Q: What does SevenNet-l3i5+D3(BJ) (machine-learned potential) give for BeZnTe2 (Pmn21, No. 31)?
A: The formation energy is -0.34 eV/atom.